DFT results

Li2Mo2Se3 [P-1] by HSE06 → theoretical band gap 2.00 eV
LiTiWSbO8 [P-421m] by G0W0 with the Bethe-Salpeter equation (from r2SCAN) → lowest direct excitonic transition energy from G₀W₀ and the Bethe–Salpeter equation 3.34 eV
HfLa2SeTe4 [Pnma] by r2SCAN+rVV10 → enthalpy of formation -1.65 eV atom⁻¹
Ba2Si2Te [I-42d] by HSE06 → theoretical minimum direct band gap 1.67 eV, theoretical band gap including spin-orbit coupling 1.63 eV